First-principles data

Formula & Space group & Case & Method & Remark & Magnetic moment [μB per atom] & measured \\
\hline
MoV2S6 & R-3 & on the lattice of MoSn2S6 & r²SCAN+rVV10 & - & 0.44 & - \\
CoPt$_5$Ni$_2$ & I4/mmm & - & N12 & - & 0.55 & - \\
Fe$_3$Co$_2$Ni & P2/m & - & HSE03 & doubtful: the cell isn't fully relaxed & 2.41 & - \\
rhombohedral lanthanum ferrite & - & -3% axial strain in the [0001] direction & r2SCAN & - & 0.97 & unstrained LaFeO3 (orthorhombic perovskite, Pnma): saturation moment per atom = 0.0088 μB (single crystal, in a saturating field, weak ferromagnetic moment of canted antiferromagnet, bulk) \\
VPdGeSi & Pmn2$_1$ & using the HfPdGeSi cell parameters & r²SCAN+D3(BJ)-ATM & - & 0.51 & - \\
LaPdMnGe$_2$ & I$\bar{4}$m2 & +2% (110) biaxial strain, out-of-plane dimension fixed & r2SCAN & - & 0.84 & - \\
VPd3 & Fmmm & - & HSE06 & - & 0.66 & - \\
VInSbF6 & P3 & - & HSE06 & - & 0.33 & - \\